compound & symmetry & case & functional & remark & result \\
\hline
bixbyite In2O3 & Ia-3 & Mg on In's site, charge 0, spin 1/2, on the In site with 6 O at a mean 2.19 Å, about C2 symmetry, nucleus: In with 6 O at 2.17 to 2.23 Å, 4.74 Å from the atom with the most spin, mean of 2 alike & DD-PBE0 on HSE06 geometries & a lower, rearranged state exists & quadrupole coupling eQVzz/h of ¹¹⁵In 156 MHz; net spin on the atom (in its Voronoi cell) 0.000 electrons \\
monoclinic ZnGaInO$_4$ & P2/m & complex formed by an O-site vacancy and a Zn-site vacancy, Ga and Zn ordered in rows, charge +1, spin 1/2, on the O site with 2 Ga and 2 Zn at a mean 1.99 Å, about C1 symmetry, nucleus: In with 6 O at 2.12 to 2.23 Å, 2.22 Å from the atom with the most spin & HSE06 & - & quadrupole coupling eQVzz/h of ¹¹⁵In 178 MHz; field-gradient asymmetry η 0.71; net spin on the atom (in its Voronoi cell) -0.005 electrons; net s spin on the atom (in its PAW sphere) -0.008 electrons; net p spin on the atom (in its PAW sphere) -0.006 electrons; net d spin on the atom (in its PAW sphere) 0.006 electrons \\